When C2H6N8O4 (P-1, #2) is calculated with HSE06, the computed least direct gap is 3.89 eV and the computed band gap with spin-orbit coupling is 3.86 eV. We ran r2SCAN on Sr2TiIrO6 (Fm-3m, #225) and found that its wavelength (dip in reflectance) is 480 nm and its reflectance (dip in reflectance) is 23 %. When Nb2CrPt9 (P4/mmm, #123) is calculated with r2SCAN, the states at the Fermi level per eV per atom of its element (Nb 4d) is 0.23, the states at the Fermi level per eV per atom of its element (Cr 3d) is 0.61 and the states at the Fermi level per eV per atom of its element (Pt 5d) is 0.22. When Ac(SO4)F (C2/m, #12) is calculated with r2SCAN, the electron effective mass is 0.52 m_e. We ran r2SCAN+rVV10 shifted to the HSE06 gap on PdP4F12 (I-43m, #217) and found that its refractive index at long wavelengths is 1.60, its electronic permittivity is 2.55, its refractive index at 589 nm is 1.62, its Abbe number is 33, its onset of direct absorption at 1 per μm is 5.99 eV and its computed onset above band gap is 0.00 eV. When C5H7Cl3N2O (P21/c) is calculated with r2SCAN+rVV10, the mean Bader charge (C) is 0.40 e, the mean Bader charge (H) is 0.43 e, the mean Bader charge (O) is -1.23 e, the mean Bader charge (N) is -1.34 e and the mean Bader charge (Cl) is -0.38 e. When Pd2CuSn (Pmma, #51) is calculated with r2SCAN, the interband ε2 (3 eV) is 9.1 and the interband ε2 (5 eV) is 7.3. When Nb2CrB2 (P4/mbm, #127) is calculated with r2SCAN, the states at the Fermi level per eV per atom of its element (Nb 4d) is 0.22, the states at the Fermi level per eV per atom of its element (Cr 3d) is 0.69 and the states at the Fermi level per eV per atom of its element (B 2p) is 0.078. When Y3Ni13B2 (P6/mmm, #191) is calculated with r2SCAN, the states at the Fermi level is 0.51 per eV per atom. When antiferroelectric orthorhombic PbHfO3 is calculated with r2SCAN, the electron density of states mass is 0.38 m_e, the effective density of conduction states at 300 K is 6e+18 per cm³, the distance to the next conduction band is 0.94 eV, the hole mass is 0.85 m_e, the hole density of states mass is 1.3 m_e and the effective density of valence states at 300 K is 3.8e+19 per cm³. When Rb2BaHgF8 (P2/m, #10) is calculated with r2SCAN shifted to the HSE06 gap, the refractive index at 589 nm (along b) is 1.45, the refractive index at 589 nm (at 39° from a) is 0.98 and the refractive index at 589 nm (at 46° from c) is 1.91. When TlAgMnBr4 (P21/m) is calculated with r2SCAN+U+rVV10, the sizes of spin moments (with spin-orbit coupling, Mn) is 4.39 μB. We ran r2SCAN on ScHf2As3 (C2/m, #12) and found that its unscreened plasma energy of free electrons is 3.07 eV, its least unscreened plasma energy over polarisations is 2.58 eV, its lowest plasmon is 19.04 eV, its sunlight absorbed by an opaque piece is 56 %, its daylight through a 10 nm film is 39 % and its width of hyperbolic range is 0.00 eV. When BiHgOS (C2, #5) is calculated with r2SCAN shifted to the HSE06 gap, the refractive index at long wavelengths is 2.88, the electronic permittivity is 8.30, the refractive index at 589 nm is 3.23, the birefringence at long wavelengths is 0.496, the birefringence at 589 nm is 0.640 and the onset of direct absorption at 1 per μm is 2.53 eV. When YCrIrO6 (P-31c, #163) is calculated with r2SCAN+U, the field gradient Vzz (Y) is -2.06 ×10²¹ V/m², the field gradient's asymmetry (Y) is 0.00, the field gradient Vzz (Cr) is 0.52 ×10²¹ V/m², the field gradient's asymmetry (Cr) is 0.00, the quadrupole coupling size (Cr) is 1.88 MHz and the highest NQR line (Cr) is 0.939 MHz. We ran r2SCAN+rVV10 on RbKCdCl4 (I4mm, #107) and found that its electrons per atom (filled shells, Rb 4p) is 6.0, its band centre from the valence band top (filled shells, Rb 4p) is -8.69 eV, its electrons per atom (filled shells, K 3p) is 6.0, its band centre from the valence band top (filled shells, K 3p) is -11.68 eV, its electrons per atom (filled shells, Cd 4d) is 10 and its band centre from the valence band top (filled shells, Cd 4d) is -6.53 eV.